First-principles data

hexagonal Ga1 Na1 Se2 [P6̄m2, hexagonal]
functional: PBE+D3(BJ)
theoretical density: 3.879 g cm⁻³
mean distance to the closest neighbouring atom: 2.596 Å
a-axis length: 3.778 Å
unit-cell parameter c: 17.36 Å
average distance from the Na site to its 4 nearest neighbors: 2.903 Å

TaNb3Co8 [R3m]
functional: PBEsol
volume: 12.2 Å^3/atom

tetragonal Au1 Bi3 [P4/mmm, tetragonal]
functional: PBEsol
heat of formation: 0.16 eV atom⁻¹

CdZn3Te4 [Cm]
functional: LAK
calculated electronic band gap: 1.82 eV

LuYSc2O6 [P4/mmm]
functional: HSE06
calculated minimum direct energy gap: 4.072 eV

monoclinic As1 F1 P1 Sb2 [C2/m, monoclinic], -1% biaxial strain parallel to (001)
functional: PBE+D3(BJ)
volume: 21.4 Å^3/atom

InGa4Al3Sb8 [R3m], at 4 GPa
functional: PBE+D4
volume: 27.8 Å^3/atom

orthorhombic ordered CoGe₀.₅Si₀.₅ [Pmn2₁, orthorhombic]
functional: PBEsol
heat of formation: -0.43 eV atom⁻¹

rhombohedral Ga2 In1 O6 Y1 [R3, rhombohedral]
functional: LAK
calculated minimum direct energy gap: 3.613 eV

cubic perovskite CsCaF3 [Pm-3m], +2% biaxial strain in the (001) plane, other dimensions held
functional: MACE-MPA-0+D3(BJ) (machine-learned potential)
elastic strain energy: 5.241 meV atom⁻¹
average in-plane stress (tensile positive): 2.113 GPa

trigonal Ba1 O8 Sc2 Si2 [P3̄, trigonal]
functional: PBE
electron effective mass: 0.55 m_0

orthorhombic Mo2 N3 W1 [Cmc2₁, orthorhombic]
functional: r2SCAN
heat of formation: -0.41 eV atom⁻¹